Simulation summary

At the DFT-r2SCAN level, NbSb2 (010) in C2/m (t_film = 3.6 Å) shows a work function φ of 4.64 eV.
At the DFT-r2SCAN level, vanadium at the Cr position in a sheet of GeCrTe3 (doped with 25% vanadium) shows an ionisation energy of 5.22 eV.
At the DFT-r2SCAN level, a neutral vacant N site (Va_N) (site 1 of 4) in ordered In0.75Al0.25N in P3m1 (supercell size: 32 atoms) (remark: doubtful: the result may have an error that comes from the set-up or the analysis) shows an avg. 1NN radial relaxation around the defect (+ outward, − inward) of 0.181 Å.
At the r²SCAN+rVV10 level, a neutral Zn vacancy in Cu7Zn in P2/m (32-atom cell, Zn-rich) (remark: doubtful: it includes the strain energy of another functional's geometry) shows an energy of formation of 1.28 eV.